Computed values

We ran RPBE on Si substituting for Co at the asymmetric 61.9° grain boundary (1 -5 5)/(-7 -1 1) (Σ17) in fluorite CoSi2 (energetically preferred among the arrangements tried, N_antisite/A = 7.93 nm⁻²) (remark: not checked against measurements; a lower structure may exist; may depend on the cell's size) and found that its mean segregation energy per antisite atom (segregated state minus substitutional state in bulk CoSi₂) is -0.23 eV.